BiNiLaBaO6 [Cm], neutral O vacancy (site 3 of 4), relative to the pure elements, supercell of 30 atoms by PBEsol (remark: doubtful) => formation energy 1.70 eV
AlCo4Sc [F-43m], Cu at the Co position, 1 out of 16 by PBEsol => density of states within about 0.4 eV of the Fermi level 1.160 states/eV per atom, spin polarisation near the Fermi level -38.58 %, largest spin moment on one atom 0.938 μB
Ca2VO4 [Pbam], (010) surface, 13.7 Å film by TASK => largest spin moment on one atom 1.137 μB
CdPb4S5 [Immm] by vdW-DF3-opt1 => calculated smallest direct gap 0.777 eV